a Sc5Ge2Sb2(100) slab (space group Cmce) was studied in the study of adsorption in HSE06+D4 (starting from r²SCAN's structures), where its O* adsorption energy ΔE_ads (hybrid DFT, HSE06+D4) equals -2.60 eV.
Within r²SCAN+rVV10, GdZnAlGe2 (space group P3m1) is found to have a shear modulus of elasticity of 46 GPa and a Young's modulus of elasticity of 116 GPa.
Fe3Ir5 (space group Cmmm) (temperature: 1600) was studied in PET-OMat, by classical dynamics, where its linear thermal expansivity α averaged over 300–1600 K in MD with a foundation potential equals 11.2 ppm/°C.
a Cu2MgGeTe3S(001) slab (space group Cm) was studied in r²SCAN+rVV10, where its depth of the conduction band minimum below the vacuum level in semilocal DFT equals 4.14 eV and its ionization potential (semilocal DFT) equals 4.78 eV.
Within r2SCAN, a Cu11In9(10-2) slab (space group P2/m) is found to have a surface energy γ of 1.03 J m⁻².
Within r2SCAN, a LiAg5Cd4(10-1) slab (space group P-1) is found to have a WF of 3.96 eV.
Within r2SCAN, Co2AlSi2 (space group P-3m1) is found to have a shear modulus of elasticity of 113 GPa and a Young's modulus of elasticity of 285 GPa.
Sn2WO5 (space group P21/c) was studied in HSE06, where its computed minimum direct band gap equals 3.00 eV.
The (20-1) surface of ScZrCoSi2 (space group C2/m) was studied in r2SCAN, where its surface energy γ equals 1.57 J m⁻².
Within r2SCAN, a L21 ScCu2Al(110) slab is found to have a WF of 3.83 eV.
Within r²SCAN+rVV10, LuAg2 (space group I4/mmm) is found to have a cell volume per atom of 19.7 Å³/atom.
Within HSE06, Ca2BiScO6 (space group P2_1/c) is found to have a computed minimum direct band gap of 3.88 eV and a computed band gap with SOC of 3.76 eV.
Within HSE06, Ca16N8ClF7 (space group P-1) is found to have a formation enthalpy of -1.99 eV atom⁻¹.
Sc3Te (space group Cmcm) was studied in r2SCAN (remark: the magnetic order is undecided), where its maximum atomic magnetic moment μ_max equals 0.20 μB, its saturation magnetic polarisation Js equals 0.12 T, its absolute spin polarisation at the Fermi level equals 12 % and its energy advantage of parallel spin alignment over the best alternative arrangement equals 2 meV per magnetic atom.
BaZnO2 (space group P3_121) was studied in r²SCAN+rVV10, where its incompressibility equals 96 GPa.
The (01-18) surface of Zr3NbC2N2 (space group R-3m) was studied in r2SCAN (remark: on (01−18), N next to Zr, H to N), where its DFT-r2SCAN energy of side-by-side NH3 dissociation products equals -0.31 eV.
Within r2SCAN, Be31CrO32 (space group Cm) (remark: the magnetic order is undecided) is found to have a magnetic moment per atom of 0.06 μB per atom.
Within r²SCAN+rVV10, an Ag4SnSe5(100) slab (space group P2_1/c) (remark: perhaps lowered by a distortion) is found to have a surface energy γ of 0.41 J m⁻².
Within r²SCAN+rVV10, Tl3PbBi (space group C2/m) is found to have a magnetic moment per atom of 0.00 μB per atom.
Within r2SCAN, a LuMnSn2(11-1) slab (space group P2_1/m) (remark: on (11−1), with the saddle 0.42 eV below the gas) is found to have an Ea(H2O(g) dissociative adsorption, r2SCAN) of 0.00 eV.
Within r²SCAN+rVV10, La2Zr3O9 (space group C2/m) is found to have a cell volume per atom of 14.7 Å³/atom.
Within an optimally tuned hybrid (PBE-based, with a spin-orbit correction), AgH7C5O2 (space group P2_1/c) is found to have a computed difference between the minimum direct gap and the fundamental gap with the optimally tuned hybrid functional of 0.08 eV.
Within r²SCAN+rVV10, a W(N3)6(02-21) slab (space group P-3) (remark: perhaps lowered by a distortion) is found to have a surface energy γ of 0.13 J m⁻².
TiTaC (space group Pnma) was studied in r2SCAN, where its shear modulus of elasticity equals 140 GPa and its Young's modulus of elasticity equals 347 GPa.
Within LDA, a Sc3Ag4Al4(114) slab (space group Immm) is found to have a surface energy γ of 1.40 J m⁻².
a TiGaGe(131) slab (space group Cmcm) was studied in r2SCAN, where its WF equals 4.16 eV.
Ba2Cu2Al (space group R-3m) was studied in r2SCAN, where its formation enthalpy equals -0.18 eV atom⁻¹.
Within r2SCAN, LaCuGa3 (space group P4/nmm) is found to have a magnetic moment per atom of 0.00 μB per atom.
RbCrF4 (space group P4/mbm) (ion: F, by: vacancy, directions: 1) was studied in r²SCAN+U (on a learned potential's structures, which DFT didn't relax again where its forces were small, with any size correction from that potential's own relaxations) (remark: here with no correction for the supercell's size), where its Em(V_F) along the lowest-barrier path equals 0.399 eV.
ScPdSn (space group P-62c) was studied in r²SCAN+rVV10, where its surface energy for the energetically favored orientation and termination equals 1.27 J m⁻².
Within r2SCAN, Mg2TeO5 (space group Cmcm) is found to have a ρ of 4.39 g/cm3, an energy above the lowest-energy combination of other phases of 45 meV/atom and an atomization energy per atom of 4.57 eV atom⁻¹.
a Sb2TeSe2(0001) slab (space group R3m) was studied in r²SCAN+D4, where its surface energy γ equals 0.15 J m⁻².